## YCu3Al2 (space group P6/mmm), neutral v_Cu center, vs. pure elements, 36 atoms/cell
PET-MAD-S 1.6 (machine-learned potential) results
formation enthalpy: 1.5 eV

## EuH2 (europium(II) hydride) (space group Pnma), (001) facet, d_slab = 3.5 Å
DFT-PBEsol results
separation of the film's two opposite outermost atomic planes: 2.205 angstrom
minimum interatomic distance: 2.298 angstrom